First-principles data

With r²SCAN+rVV10, we obtain for Bi3As (space group Pmm2, #25) a ⟨V_Bader⟩(Bi) of 32.7 Å³ and a ⟨V_Bader⟩(As) of 30.8 Å³.
Calculations on AgZrGe2O7 (space group C2, #5) with r2SCAN meta-GGA yield a ⟨V_Bader⟩(Ag) of 16.6 Å³, a ⟨V_Bader⟩(Zr) of 10.2 Å³, a ⟨V_Bader⟩(Ge) of 7.6 Å³ and a ⟨V_Bader⟩(O) of 15.0 Å³.